DFT results

Task: estimate the transition-state theory on r2SCAN+rVV10 result for HfCl4 adsorbed on a full inhibitor layer of butyl(dimethylamino)dimethylsilane (bound by SiMe2(nBu)(NMe2) + H* → SiC6H15* + C2H7N; 2.1 per nm²), less one molecule per cell, on a-SiO2 slab with 4.1 surface OH per nm² (lateral cell area: 1.45 nm²) (remark: not checked against measurements; one patch of a glass that a learned potential made; the slab has a lower form; with estimated vibrations).
Answer: activation energy for molecular desorption from the Arrhenius equation at 250 °C 0.94 eV, log10 of the prefactor of molecular desorption in s⁻¹ at 250 °C 17.8, log10 of the rate coefficient for molecular desorption in s⁻¹ at 150 °C 6.6, log10 of the rate coefficient for molecular desorption in s⁻¹ at 250 °C 8.7 and log10 of the rate coefficient for molecular desorption in s⁻¹ at 350 °C 10.2